Simulation summary

selenium-substituted monoclinic Hf₀.₅Zr₀.₅O₂, space group P21/c, with Se on 6.25% of anion sites, σ = 0, single SQS configuration, Hf₁₆Zr₁₆O₆₀Se₄ / LDA (remark: not checked against measurements) / shortest pseudocubic lattice parameter: 5.156 Å / intermediate-length cell edge in the pseudocubic setting: 5.196 Å / longest pseudocubic lattice constant: 5.246 Å
amorphous Ga-Zn-O with Ga:Zn = 1:1, O atom (bonded to 2 Ga and 2 Zn; to 2 Ga and 1 Zn without the defect; 2.66 Å from the defect) at an O vacancy holding two H (charge 0; as two H on metals; the missing O was bonded to 2 Ga and 1 Zn; nearest metals Ga at 1.8 Å, Ga at 2.1 Å, Zn at 2.1 Å, Ga at 3.5 Å and Zn at 3.7 Å) / r2SCAN (remark: such values missed their lab check; a learned potential made the glass; the sign means little, as η is near 1) / electric quadrupole coupling constant C_Q of the O-17 nucleus: 2.73 MHz / EFG asymmetry parameter η: 0.91
H interstitial in amorphous In-Hf-Zn-O (In:Hf:Zn = 3:1:2), 145-atom model no. 2 / HSE06 (remark: a learned potential made the glass; the activation energy is too high, to judge by measurements on In-Ga-Zn oxides) / migration energy for long-range transport measured from the global-minimum site, charge state +1: 1.18 eV
a-InGaZnO₄ (6.9 OH/nm²), band of the symmetric C-H stretch of CH3 bonded to Si (2 modes per cell) at the reacting site before the step O-H* + O-SiMe2(NMe2)* → (O)2SiMe2* + HNMe2 (earlier: SiMe2(NMe2)2 binds at O-H and loses NMe2 as HNMe2), lateral cell size 1.2 nm² / PBEsol (remark: one small patch, and a learned potential made the glass) / average interatomic distance in the bonds that stretch: 1.104 Å
a Ge dangling bond (backed by two Ge and one O) near the interface of GeO2 on Ge(001), 0.9 Å into the Ge from interface 1, total charge 0, reaction: among the atoms of Ge-H + HCl, a step that breaks Ge-H and O-H and forms Ge-Cl and H-H / HSE06 (remark: one path at one site in one model; not checked against measurements) / IS energy vs. isolated neutral passivated site + HCl(g): 0.65 eV
isolated Cu adatom on Os(0001) at an A step (square microfacet) / RPBE (remark: the same calculation in r2SCAN+rVV10 missed its lab check on barriers) / diffusion barrier for hops on the terrace above the step: 0.128 eV / diffusion barrier for hopping along the lower step edge: 0.559 eV / hopping barrier for interlayer transport down the step, measured from the upper-edge site: 0.186 eV / EES (hopping), descent saddle relative to terrace saddle: -0.013 eV
interface-adjacent O interstitial in the HfO₂/GaN(0001) heterostructure, 5.4 Å into the GaN from interface 2, the N face, (000-1), of GaN against HfO2, bonded to 4 Ga at charge +2, bonded to 2 Ga + 1 N at charge 0 / TASK (remark: one site in one model; includes a wider rearrangement of the stack; the defect moves or rebonds away from this site; the same calculation in HSE06 missed its lab check) / effective Hubbard correlation energy U of the defect at charge +1: -0.33 eV
a free-standing (001) film of 6 cation layers cut from antipolar orthorhombic (Pbca) Hf0.5Zr0.5O2, indexed on a 10.0 × 5.2 × 5.1 Å cell, Hf and Zr in alternate planes, bare, doped with 1 Ti for Hf per 53 Å² cell, dopants in the second cation layer / LDA on r²SCAN+rVV10 geometries (remark: not checked against measurements; includes a lasting rearrangement of the host) / energy of solution of rutile TiO₂ with formation of monoclinic HfO₂: 0.338 eV per Ti / E_vac offset change vs. undoped film (dopant-side face − far face): 0.71 eV
tetragonal strontium titanate (I4/mcm), rhodium incorporated on the titanium sublattice, charge +1, spin 1, about C1 symmetry, nucleus: Rh with 6 O at 1.86 to 1.99 Å, part of the defect and with the most spin / PBEsol on HSE06 geometries (remark: some of the distortion may be the host's own) / site spin magnetisation (Voronoi-cell integration): 0.965 electrons
gas-phase oxidative addition Ru(chd)(CO)2 + HF → RuH(chd)F(CO)2, chd: 1,3-cyclohexadiene / r²SCAN-D4//ωB97X-D3(BJ) (remark: the same calculation in ωB97M-V missed its lab check on activation energies) / enthalpy barrier at 298 K with respect to the free reactants on the singlet potential energy surface: 67.3 kJ/mol
alpha-alumina (R3̄c), lanthanum-vacancy pair (La_Al–V_O), lowest-energy configuration for each charge state / DD-r²SCAN (remark: not checked against measurements) / (+2/+1) double donor level above the valence band: 5.29 eV / ∂(ε(+2/+1) − E_VBM)/∂P: -9 meV/GPa / ∂(E_CBM − ε(+2/+1))/∂P: 59 meV/GPa
tetragonal rutile tin dioxide, zinc incorporated on the tin sublattice, charge +1, spin 3/2, about Cs symmetry, nucleus: Sn with 6 O at 2.02 to 2.18 Å, 3.7 Å from the atom with the most spin, mean of 2 alike / DD-PBE0 on HSE06 geometries (remark: a lower, rearranged state exists; the isotropic part lacks core polarization) / ¹¹⁹Sn isotropic hyperfine parameter: 47.1 MHz / ¹¹⁹Sn dipolar hyperfine coupling T (A∥ = a_iso + 2T): 1.98 MHz
non-crystalline In–Ga–Zn oxide with [In]:[Ga]:[Zn] = 1:4:1, H atom (of a hydroxyl; nearest O at 0.966 and 2.23 Å; its O has Zn at 2.01 Å (which has 4 O), Ga at 2.01 Å (5 O)) at interstitial H (charge +1; as a hydroxyl; nearest metals Ga at 2.4 Å, Ga at 2.4 Å, Zn at 2.4 Å, Ga at 2.8 Å and Zn at 3.1 Å) / HSE06 on r²SCAN geometries (remark: such values missed their lab check, which had only other elements; a learned potential made the glass) / ²H quadrupole coupling constant C_Q: 0.306 MHz / EFG asymmetry parameter η: 0.04
reaction HCOOH* → CHOH* + O* on Ru(0001) precovered with 1.3 DMPD per nm², 1.59 nm² cell, dmpd: 2,4-dimethylpentadienyl / optB88-vdW//rev-vdW-DF2 (remark: the same calculation in rev-vdW-DF2 missed its lab check on clean surfaces' barriers; the clean surface's cell may differ in width) / TS energy shift, covered minus clean surface, gas-referenced: 0.01 eV
N on O's site near the interface of amorphous SiO2 on β-Ga2O3(-201), β-Ga₂O₃, d = 3.1 Å from interface 1 / HSE06 (remark: one site in one model; shallow levels aren't counted) / lowest-formation-energy charge state, EF at VBM of β-Ga₂O₃: 1 e / lowest-formation-energy charge state, EF at CBM of β-Ga₂O₃: -1 e
(0001)-oriented wurtzite Al₀.₆₇Sc₀.₃₃N between shorted (111)-oriented aluminum electrodes, 8 cation planes thick, ordered alloy with zigzag chains of the rarer cation, fcc Al strained to fit the film, abrupt single-domain model, polarized from bottom to top, with one N vacancy in the layer of cation plane 6 from the bottom, one per 55 Å², neutral cell, planes counted from the interface that the polarization points away from / r²SCAN+rVV10 (remark: not checked against measurements; an electrode reconstructed) / out-of-plane polar cation–anion displacement in cation layer 7: 0.56 Å / out-of-plane polar cation–anion displacement in cation layer 8: 0.61 Å
monoclinic HfO2 (P21/c), La on Hf's site next to interstitial Cu, net spin 0 μB at charge +2 and 1 μB at charge +1, in a metastable form at charge +1 / HSE06 (remark: such values missed their lab check) / free-to-bound emission linewidth at 0 K (electron capture in charge state +2): 0.58 eV
diamond-cubic Ge (Fd-3m), vacancy of Ge next to interstitial Li, net spin 1 μB at charge -2 and 0 μB at charge -3 / r2SCAN (remark: less sure for a partly filled level; the carrier changes its orbital on the way; depends on the cell's size; such barriers missed their lab check, and real ones can be far lower) / height of the crossing point above the initial-state minimum in the configuration coordinate diagram, electron capture at q = -2: 0.00 eV / Marcus activation energy for electron capture by the defect in charge state -2: 0.01 eV / hole capture barrier from Marcus theory (initial charge state -3): 0.84 eV
amorphous Ga-Zn oxide (Ga:Zn = 1:5), O atom (bonded to 1 Ga and 2 Zn; to 2 Ga and 2 Zn without the defect; 2.26 Å from the defect) at an O vacancy holding one H (charge +1; as H on metal; the missing O was bonded to 1 Ga and 3 Zn; nearest metals Zn at 1.9 Å, Ga at 2.0 Å, Zn at 2.0 Å, Zn at 2.4 Å and Zn at 3.1 Å) / r2SCAN (remark: not checked against measurements; a learned potential made the glass; without the cell's charged background, about 0.2 eV higher per unit of positive charge; with the core hole its sign may differ) / initial-state contribution to the O 1s binding energy shift from the average over O atoms in the defect-free film: -0.26 eV / initial-state O 1s core-level shift (CLS) from the same atom's binding energy in the pristine structure: -0.54 eV
O in-diffusion at Si-terminated ZrSi₂(021), axes c < a < b, 9.8×10¹⁴ O atoms/cm² adlayer (6 per cell), weakest-bound atom, others on the surface, most stable surface site → most stable site ≤ 2.58 Å deep / BEEF-vdW + harmonic transition-state theory on rescaled rev-vdW-DF2 geometries and vibrations (remark: not checked against measurements; magnetic, but relaxed without spin) / log10 of the rate coefficient in 1/s at 200 °C: 4.2 / log10 of the rate coefficient in 1/s at 300 °C: 5.8 / log10 of the rate coefficient in 1/s at 400 °C: 6.9
wurtzite GaN (P63mc), Sc on Ga's site next to a vacancy of N, charge +1, atom: Sc with 3 N at 2.04 to 2.06 Å, part of the defect / r²SCAN ΔSCF (remark: such values missed their lab check, which had only other elements) / Sc 2p XPS chemical shift vs. Sc on the Ga site (q = 0): 0.84 eV / Sc 2p BE shift due to initial-state effects, relative to the Sc-on-Ga defect at q = 0: 1.23 eV / final-state contribution to the Sc 2p core-level shift relative to Sc on the Ga site in charge state 0: -0.39 eV
gas-phase dissociation Ti(GeH3)(NMe2)3 → Ti(NMe2)3 + GeH3 / ωB97M-V//ωB97X-D3(BJ) (remark: not checked against measurements) / bond dissociation energy D_0: 2.37 eV
a-In₂O₃, In atom (bonded to 5 O; 3.03 Å from the defect) at an O vacancy (charge +2; the missing O was bonded to 3 In; nearest metals In at 2.3 Å, In at 2.3 Å, In at 2.6 Å, In at 3.0 Å and In at 3.5 Å) / r2SCAN (remark: not checked against measurements; a learned potential made the glass; includes a lasting rearrangement of the glass; without the cell's charged background, about 0.2 eV higher per unit of positive charge; with the core hole its sign may differ) / initial-state contribution to the In 1s binding energy shift from the average over In atoms in the defect-free film: 0.17 eV / initial-state In 1s core-level shift (CLS) from the same atom's binding energy in the pristine structure: -0.03 eV
titanium (Ti) (P6₃/mmc), Sᵢ diffusion / RPBE on rescaled r²SCAN geometries (remark: not checked against measurements) / activation energy for migration in the (001) plane neglecting zero-point energy: 1.13 eV / migration energy Em within the (001) plane including r2SCAN ZPE: 1.10 eV
interstitially incorporated Pt in amorphous W₆₄B₂₀N₁₆, optimized from starting points in the largest free-volume pockets, avg. over sites / PBEsol on r²SCAN geometries (remark: the same calculation in r2SCAN missed its lab check; a learned potential made the glass; other atoms move most in some hops; some hops end in hardly any well; single hops understate the barrier to diffusion) / Em of the easiest single hop: 2.26 eV / solution energy at the transition state of the lowest-barrier hop (bulk Pt reference): 2.51 eV
clean InAs(110) slab, etch step (*As)(*AsH)(*F)InF2 → the surface without it + InF3(g) (InF3 leaving; once the site has reacted with 3 HF), lateral cell area of 1.57 nm² / RPBE//r²SCAN+rVV10 (remark: not checked against measurements; it's only for a move to another site) / ΔE_rxn before desorption of the products: -0.24 eV
Pd in place of one Co atom 3.0 Å below the Co/Si-terminated CoSi(100) surface / BEEF-vdW on rescaled rev-vdW-DF2 geometries (remark: the same calculation in rev-vdW-DF2 missed its lab check on pure metals; the clean slab may be magnetic) / substitution energy ΔE_sub (Pd source: solid Pd, Co sink: bulk ferromagnetic Co): 0.73 eV
hydroxylated (101) face of α-cristobalite SiO₂ with 4.9 OH nm⁻² present as single silanols, band of the Si-O stretch of OH bonded to La and Si (2 modes per cell) at the reacting site before the step La-O-H* + Hf(NMe2)4 → La-O-Hf(NMe2)3* + HNMe2 (earlier: LaCp3 binds at O-H and loses Cp as CpH, then H2O replaces the grafted group's Cp with OH, releasing CpH (twice)), lateral cell size 1.6 nm² / r²SCAN+rVV10 (remark: such values missed their lab check in r2SCAN+rVV10; other bonds also changed, which the equation doesn't show) / harmonic vibrational frequency of the band's lowest mode: 931 cm^-1 / position of the band's highest-lying mode in the harmonic approximation: 947 cm^-1
clean Ni(111) single-crystal surface, ordered monolayer of the thiol C11H25NS (R-SH → RS* + ½ H2, R = 11-aminoundecyl), 3.85 × 10¹⁴ molecules/cm², 1 per cell / r²SCAN+rVV10 on rev-vdW-DF2 geometries (remark: not checked against measurements) / reaction energy per molecule relative to the uncoated surface and gas-phase molecules (negative = favorable): -2.75 eV / work function of the surface without the monolayer: 5.00 eV
the reaction Sc(acac)3* → Sc(acac)2* + acac* on Al/Sc-terminated Al3Sc(111) precovered with 4.9 CH3 per nm², 2.03 nm² cell, acac: acetylacetonate / rev-vdW-DF2 (remark: this method missed its lab check on clean surfaces' barriers; DFT didn't follow the whole path) / transition-state energy relative to the adsorbed reactant: 0.99 eV / transition-state level on the energy profile, with the gas-phase reactant as zero: -0.46 eV
aqueous reaction with reactants Br₂ and Zn(OH)(SeH)(H₂O)₂ and products ZnBr(OH)(H₂O)₂ and SeHBr, in pure water, 1 M undissociated molecules, continuum solvation only / LC-ωPBE-D3(BJ)/SMD//B3LYP-D4 (remark: checked against only a few measurements) / ΔrG(25 °C): -120.6 kJ/mol
silicon carbodiimide nitride (Si₂CN₄) (Aea2), scandium incorporated on the carbon sublattice / r2SCAN (remark: a lower state may be missing) / number of singly occupied orbitals in the -3 charge state: 0.0